When AuPt5 (P4/mmm, No. 123) is calculated with DFT-r2SCAN, the electrons per atom (filled shells, Pt 5d) is 9.0, the band centre from the Fermi level (filled shells, Pt 5d) is -3.26 eV, the electrons per atom (filled shells, Au 5d) is 9.7 and the band centre from the Fermi level (filled shells, Au 5d) is -4.26 eV.
When AgGe2SiP4 (Fmm2) is calculated with DFT-r2SCAN, the electrons per atom (filled shells, Ag 4d) is 9.7, the band centre from the Fermi level (filled shells, Ag 4d) is -5.19 eV, the electrons per atom (filled shells, Ge 4s) is 1.4, the band centre from the Fermi level (filled shells, Ge 4s) is -10.02 eV, the electrons per atom (filled shells, Ge 4p) is 2.4 and the electrons per atom (filled shells, Si 3p) is 2.4.
We ran DFT-r2SCAN on Ga2Au5Ge2 (C2/m, No. 12) and found that its electrons per atom (filled shells, Ge 4s) is 1.7, its band centre from the Fermi level (filled shells, Ge 4s) is -8.46 eV, its electrons per atom (filled shells, Ge 4p) is 2.7 and its band centre from the Fermi level (filled shells, Ge 4p) is -3.72 eV.
When ordered W0.5Mo0.5 (P4/nmm, No. 129) is calculated with DFT-r2SCAN, the electrons per atom (filled shells, W 5d) is 4.9, the band centre from the Fermi level (filled shells, W 5d) is -3.14 eV, the electrons per atom (filled shells, Mo 4d) is 5.2 and the band centre from the Fermi level (filled shells, Mo 4d) is -3.08 eV.
We ran DFT-r2SCAN on In6PdSr (P4/mmm, No. 123) and found that its electrons per atom (filled shells, Pd 4d) is 9.3, its band centre from the Fermi level (filled shells, Pd 4d) is -3.38 eV, its electrons per atom (filled shells, In 5s) is 1.1, its band centre from the Fermi level (filled shells, In 5s) is -5.93 eV, its electrons per atom (filled shells, In 5p) is 2.2 and its band centre from the Fermi level (filled shells, In 5p) is -3.13 eV.
When Mn2Fe2Ni2GaAl (P-4m2) is calculated with DFT-r2SCAN, the electrons per atom (filled shells, Ga 4s) is 1.3, the band centre from the Fermi level (filled shells, Ga 4s) is -7.58 eV, the electrons per atom (filled shells, Ga 4p) is 2.8, the band centre from the Fermi level (filled shells, Ga 4p) is -3.75 eV, the electrons per atom (filled shells, Al 3p) is 2.7 and the band centre from the Fermi level (filled shells, Al 3p) is -3.64 eV.
We ran DFT-r2SCAN on TlCsO2 (R-3m, No. 166) and found that its electrons per atom (filled shells, O 2p) is 5.0 and its band centre from the valence band top (filled shells, O 2p) is -1.32 eV.
We ran DFT-r2SCAN on NbLi6RbO6 (R-3m, No. 166) and found that its electrons per atom (filled shells, Rb 4p) is 5.9, its band centre from the valence band top (filled shells, Rb 4p) is -9.85 eV, its electrons per atom (filled shells, Nb 4d) is 2.6, its band centre from the valence band top (filled shells, Nb 4d) is -3.22 eV, its electrons per atom (filled shells, O 2p) is 5.2 and its band centre from the valence band top (filled shells, O 2p) is -1.65 eV.
When C34H26Co2N8O10 (P-1, No. 2) is calculated with r2SCAN+rVV10, the electrons per atom (filled shells, N 2p) is 3.3, the band centre from the valence band top (filled shells, N 2p) is -5.96 eV, the electrons per atom (filled shells, H 1s) is 0.6 and the band centre from the valence band top (filled shells, H 1s) is -7.14 eV.
We ran DFT-r2SCAN on Sc12FeIn3 (Cmmm) and found that its electrons per atom (filled shells, In 5p) is 2.9 and its band centre from the Fermi level (filled shells, In 5p) is -1.91 eV.
When AgMgYLa (F-43m, No. 216) is calculated with DFT-r2SCAN, the electrons per atom (filled shells, La 5d) is 2.8, the band centre from the Fermi level (filled shells, La 5d) is -1.46 eV, the electrons per atom (filled shells, La 4f) is 0.1, the band centre from the Fermi level (filled shells, La 4f) is -0.93 eV, the electrons per atom (filled shells, Y 4d) is 2.0 and the band centre from the Fermi level (filled shells, Y 4d) is -1.36 eV.
When C15 Rh2Eu is calculated with DFT-r2SCAN, the electrons per atom (filled shells, Eu 5d) is 1.8, the band centre from the Fermi level (filled shells, Eu 5d) is -2.34 eV, the electrons per atom (filled shells, Eu 4f) is 6.7, the band centre from the Fermi level (filled shells, Eu 4f) is -0.34 eV, the electrons per atom (filled shells, Rh 4d) is 8.2 and the band centre from the Fermi level (filled shells, Rh 4d) is -2.27 eV.
We ran DFT-r2SCAN on IrRh2Ni4Co (P2/m, No. 10) and found that its electrons per atom (filled shells, Ir 5d) is 8.0 and its band centre from the Fermi level (filled shells, Ir 5d) is -3.61 eV.
When C18H32CuN2O8P2 (P-1, No. 2) is calculated with r2SCAN+rVV10, the electrons per atom (filled shells, C 2p) is 2.9, the band centre from the valence band top (filled shells, C 2p) is -4.85 eV, the electrons per atom (filled shells, P 3p) is 1.3, the band centre from the valence band top (filled shells, P 3p) is -5.83 eV, the electrons per atom (filled shells, O 2p) is 5.0 and the band centre from the valence band top (filled shells, O 2p) is -3.67 eV.
We ran DFT-r2SCAN on HfGa2Sr3O8 (P-3m1, No. 164) and found that its electrons per atom (filled shells, O 2p) is 5.1 and its band centre from the valence band top (filled shells, O 2p) is -1.94 eV.
When CeNa3Sb3Se8 (R-3m, No. 166) is calculated with r2SCAN+rVV10, the electrons per atom (filled shells, Ce 5d) is 2.2, the electrons per atom (filled shells, Ce 4f) is 1.0, the band centre from the valence band top (filled shells, Ce 4f) is -0.90 eV, the electrons per atom (filled shells, Sb 5s) is 1.9, the band centre from the valence band top (filled shells, Sb 5s) is -7.95 eV and the electrons per atom (filled shells, Sb 5p) is 2.3.
When Fe4Mn2Cr (P1, No. 1) is calculated with DFT-r2SCAN, the electrons per atom (filled shells, Cr 3d) is 5.0, the band centre from the Fermi level (filled shells, Cr 3d) is -2.96 eV, the electrons per atom (filled shells, Mn 3d) is 5.8, the band centre from the Fermi level (filled shells, Mn 3d) is -2.25 eV, the electrons per atom (filled shells, Fe 3d) is 6.8 and the band centre from the Fermi level (filled shells, Fe 3d) is -2.43 eV.
When Pd3NiMn (Cmcm, No. 63) is calculated with DFT-r2SCAN, the electrons per atom (filled shells, Mn 3d) is 5.5, the band centre from the Fermi level (filled shells, Mn 3d) is -2.86 eV, the electrons per atom (filled shells, Ni 3d) is 8.7, the band centre from the Fermi level (filled shells, Ni 3d) is -1.88 eV, the electrons per atom (filled shells, Pd 4d) is 9.4 and the band centre from the Fermi level (filled shells, Pd 4d) is -2.92 eV.
We ran r2SCAN+rVV10 on NpPaSr2S6 (P2_1/c, No. 14) and found that its electrons per atom (filled shells, Pa 6d) is 2.8, its electrons per atom (filled shells, Pa 5f) is 1.6, its band centre from the valence band top (filled shells, Pa 5f) is -2.49 eV, its electrons per atom (filled shells, Np 6d) is 2.0, its electrons per atom (filled shells, Np 5f) is 4.2 and its band centre from the valence band top (filled shells, Np 5f) is -0.42 eV.
When GaNi2Ca2C (Immm, No. 71) is calculated with DFT-r2SCAN, the electrons per atom (filled shells, C 2p) is 3.7 and the band centre from the Fermi level (filled shells, C 2p) is -3.32 eV.
When SnIrY3 (Cmcm, No. 63) is calculated with DFT-r2SCAN, the electrons per atom (filled shells, Y 4d) is 2.0, the band centre from the Fermi level (filled shells, Y 4d) is -2.11 eV, the electrons per atom (filled shells, Ir 5d) is 8.1, the band centre from the Fermi level (filled shells, Ir 5d) is -2.79 eV, the electrons per atom (filled shells, Sn 5s) is 1.4 and the band centre from the Fermi level (filled shells, Sn 5s) is -7.52 eV.
When PdTaTi (P4/nmm, No. 129) is calculated with DFT-r2SCAN, the electrons per atom (filled shells, Ti 3d) is 2.9, the band centre from the Fermi level (filled shells, Ti 3d) is -1.40 eV, the electrons per atom (filled shells, Ta 5d) is 4.0, the band centre from the Fermi level (filled shells, Ta 5d) is -2.16 eV, the electrons per atom (filled shells, Pd 4d) is 9.2 and the band centre from the Fermi level (filled shells, Pd 4d) is -3.80 eV.
We ran DFT-r2SCAN on GaIn2Au (R3m, No. 160) and found that its electrons per atom (filled shells, Au 5d) is 9.6, its band centre from the Fermi level (filled shells, Au 5d) is -5.13 eV, its electrons per atom (filled shells, In 5s) is 1.2, its band centre from the Fermi level (filled shells, In 5s) is -5.39 eV, its electrons per atom (filled shells, In 5p) is 1.9 and its band centre from the Fermi level (filled shells, In 5p) is -3.67 eV.
When FeSmGe2O7 (P2_1/c, No. 14) is calculated with r2SCAN+U, the electrons per atom (filled shells, Sm 5d) is 1.1, the band centre from the valence band top (filled shells, Sm 5d) is -2.89 eV, the electrons per atom (filled shells, Fe 3d) is 5.6, the band centre from the valence band top (filled shells, Fe 3d) is -5.46 eV, the electrons per atom (filled shells, Ge 4s) is 0.5 and the band centre from the valence band top (filled shells, Ge 4s) is -7.23 eV.
We ran r2SCAN+rVV10 on Bi2GaKRb2 (Ibam, No. 72) and found that its electrons per atom (filled shells, Rb 4p) is 6.0, its band centre from the valence band top (filled shells, Rb 4p) is -12.23 eV, its electrons per atom (filled shells, K 3p) is 6.0, its band centre from the valence band top (filled shells, K 3p) is -14.96 eV, its electrons per atom (filled shells, Ga 4s) is 1.2 and its band centre from the valence band top (filled shells, Ga 4s) is -5.67 eV.
We ran r2SCAN+U on Cu2F3 (Imm2) and found that its electrons per atom (filled shells, Cu 3d) is 9.5, its band centre from the Fermi level (filled shells, Cu 3d) is -2.98 eV, its electrons per atom (filled shells, F 2p) is 5.7 and its band centre from the Fermi level (filled shells, F 2p) is -5.99 eV.
When Ta2Zn3Ge (P63/mmc) is calculated with DFT-r2SCAN, the electrons per atom (filled shells, Ge 4p) is 3.5 and the band centre from the Fermi level (filled shells, Ge 4p) is -4.62 eV.
We ran r2SCAN+rVV10 on MgGeI4 (C2/m) and found that its electrons per atom (filled shells, Ge 4s) is 2.0, its band centre from the valence band top (filled shells, Ge 4s) is -6.50 eV, its electrons per atom (filled shells, Ge 4p) is 1.9, its electrons per atom (filled shells, I 5p) is 5.4 and its band centre from the valence band top (filled shells, I 5p) is -2.17 eV.
When YSc2IrO8 (Cmmm) is calculated with DFT-r2SCAN, the electrons per atom (filled shells, O 2p) is 4.8 and the band centre from the Fermi level (filled shells, O 2p) is -2.67 eV.
When C18H24CdN10O6 (P-1) is calculated with r2SCAN+rVV10, the electrons per atom (filled shells, N 2p) is 3.1, the band centre from the valence band top (filled shells, N 2p) is -5.18 eV, the electrons per atom (filled shells, H 1s) is 0.6 and the band centre from the valence band top (filled shells, H 1s) is -5.49 eV.
We ran DFT-r2SCAN on AlAu8Ti2 (Immm, No. 71) and found that its electrons per atom (filled shells, Ti 3d) is 2.9, its band centre from the Fermi level (filled shells, Ti 3d) is -2.33 eV, its electrons per atom (filled shells, Au 5d) is 9.6, its band centre from the Fermi level (filled shells, Au 5d) is -5.17 eV, its electrons per atom (filled shells, Al 3p) is 2.6 and its band centre from the Fermi level (filled shells, Al 3p) is -4.54 eV.
We ran DFT-r2SCAN on Hf2YP3 (P-3m1, No. 164) and found that its electrons per atom (filled shells, Y 4d) is 2.1, its electrons per atom (filled shells, Hf 5d) is 3.1, its electrons per atom (filled shells, P 3p) is 3.9 and its band centre from the Fermi level (filled shells, P 3p) is -4.00 eV.